DFT results

With DFT-PBEsol, we obtain for orthorhombic ordered TiNiGe0.5Si0.5 (Pmn21, no. 31) (remark: doubtful: it includes the strain energy of another functional's geometry) an E_form of -0.8 eV per atom.
Calculations on trigonal ordered CdS0.5Se0.5 (P3m1, no. 156) with PET-OMAD-S+D3(BJ) (machine-learned potential) yield a cell volume per atom of 26 Å³/atom.
In experiments on SnS (Pnma), the electron affinity is 3.65 eV (single crystal, 300 K, XPS and IPES). Calculations on a (010) slab of orthorhombic tin monosulfide (SnS) (Pnma, no. 62) (t_film = 4.0 Å) with rVV10 yield an E_vac − E_CBM of 4.1 eV.
Calculations on a (001)-oriented B33 ZrNi surface (Cmcm, no. 63) (t_film = 8.0 Å) with DFT-r2SCAN yield an average DOS within approximately ±0.2 eV of the Fermi level of 0.821 states/eV per atom.